{"formula": "shorted parallel-plate capacitor made of (0001)-oriented WZ Al0.67Sc0.33N and (111)-oriented, titanium-terminated TiN electrodes", "case": "8 cation planes thick, ordered alloy with zigzag chains of the rarer cation, rock-salt TiN strained to fit the film, single domain, with 1/3 O added for each outermost cation at its top interface, polarized away from the top interface, at the interface that the polarization points toward", "xc": "r2SCAN+rVV10", "remark": "not checked against measurements; the electrode is strained by up to 5.6%; an interface reacted", "areal density of contacts from the film's Sc to the electrode's Ti [per nm²]": 25.3, "shortest length of contacts from the film's Sc to the electrode's Ti [Å]": 2.77, "mean length of contacts from the film's Sc to the electrode's Ti [Å]": 3.69, "areal density of contacts from the film's Al to the electrode's Ti [per nm²]": 21.7, "shortest length of contacts from the film's Al to the electrode's Ti [Å]": 3.02, "mean length of contacts from the film's Al to the electrode's Ti [Å]": 3.04}
{"formula": "short-circuited metal-insulator-metal stack (metal: Pt(111), insulator: wurtzite Al0.67Sc0.33N(0001))", "case": "8 cation planes thick, ordered alloy with zigzag chains of the rarer cation, fcc Pt strained to fit the film, abrupt single-domain model, with Ti in place of the metal of the electrode's first plane at its top interface, polarized toward the top interface, at the interface that the polarization points toward", "xc": "r2SCAN+rVV10", "remark": "not checked against measurements; an electrode reconstructed", "areal density of contacts from the film's Sc to the electrode's Ti [per nm²]": 25.3, "shortest length of contacts from the film's Sc to the electrode's Ti [Å]": 2.81, "mean length of contacts from the film's Sc to the electrode's Ti [Å]": 3.49}
{"formula": "shorted parallel-plate capacitor made of (0001)-oriented WZ Ga0.67Sc0.33N and (111)-oriented, titanium-terminated TiC electrodes", "case": "8 cation planes thick, ordered alloy with zigzag chains of the rarer cation, rock-salt TiC strained to fit the film, single domain, at the interface that the polarization points toward", "xc": "r2SCAN+rVV10", "remark": "not checked against measurements; the electrode is strained by up to 6.3%; an interface reacted; the film reconstructed here", "areal density of contacts from the film's Sc to the electrode's Ti [per nm²]": 10.6, "shortest length of contacts from the film's Sc to the electrode's Ti [Å]": 3.00, "mean length of contacts from the film's Sc to the electrode's Ti [Å]": 3.03}